{"formula": "hexagonal SrAuHg4", "sg": "#174", "case": "(12-30) surface plane", "xc": "r²SCAN", "surface energy [J/m²]": 0.40}